DFT results

cubic antiperovskite Sr3NSb, -2% (001) biaxial strain | GGA-PBEsol | strain energy: 9.100 meV atom⁻¹ | average of the two in-plane principal stresses (tension taken as positive): -2.713 GPa
HfSn3O8 (space group P-4m2), -1.5% uniaxial strain along [001], other dimensions held | GGA-PBEsol | strain energy: 2.056 meV atom⁻¹ | uniaxial stress (tension positive): -3.192 GPa
α-silver gallate (space group R-3m, #166), +1.5% uniaxial strain parallel to [1-100] | PET-OMAD-S+D3(BJ) (machine-learned potential) | strain energy: 1.608 meV atom⁻¹ | uniaxial stress (tension positive): 2.965 GPa
pyrite-type platinum dinitride, +1.6% (001) biaxial strain | PET-MAD-S 1.6 (machine-learned potential) | strain energy: 10.53 meV atom⁻¹ | average of the two in-plane principal stresses (tension taken as positive): 10.93 GPa